{"compound": "Bi2Si2O7", "space_group": "#12", "system": "ε_biax = +1% in the (001) plane, all other strains zero", "method": "G0W0+BSE", "refractive index at λ = 589 nm from the Bethe–Salpeter equation": 2.071}
{"compound": "GeSe2", "space_group": "#122", "system": "+2.4% biaxial strain parallel to (001)", "method": "G0W0+BSE", "refractive index at λ = 589 nm from the Bethe–Salpeter equation": 2.653, "observed": "unstrained GeSe2 (phase not stated): refractive index 3.32 (at 589 nm, greatest principal value)"}